Calculations on ZrGe (space group Cm) (at 3 GPa) with HSE06 yield a density of electronic states g(E) within roughly 0.2 eV on either side of the Fermi level of 0.387 states/eV per atom.
Calculations on Cs2SeCl4Br2 (space group I4/mmm) with HSE06 (remark: without LO-TO splitting) yield an ω_max(Γ) of 272 1/cm.
Calculations on titanium nitride (TiN) (space group P-6m2, no. 187) with r2SCAN+rVV10 yield a density of electronic states g(E) within roughly 0.2 eV on either side of the Fermi level of 0.436 states/eV per atom, an avg. Fermi velocity vF of 2.967 10⁵ m/s, a spin polarisation of the electronic states near the Fermi level of 39.62 % and a maximum site-projected spin moment of 0.528 μ_B.
Calculations on strontium niobium oxide (Sr2NbO4) (space group I4/mmm, no. 139) (at p = 10 GPa) with PBEsol yield a lowest zone-center optical phonon frequency (negative if imaginary) of 111.3 1/cm.
With HSE06, we obtain for HgLi2SiSe4 (space group I-42m, no. 121) a ΔHf of -0.8 eV/atom.
Calculations on ordered Ga1.5Al1.5P2Bi (space group Pmm2, no. 25) with r2SCAN (remark: without LO-TO splitting) yield an ω_max(Γ) of 435 1/cm.
Calculations on the Ca-Cu compound Ca5Cu (space group P4/mmm, no. 123) with HSE06 yield an atomic volume of 37 Å^3/atom.
With r2SCAN, we obtain for the Ta-Nb-Ni compound TaNbNi (space group Fmmm, no. 69) a total EPC strength λ of 0.690 and an electron MFP at 300 K of 2.193 nm.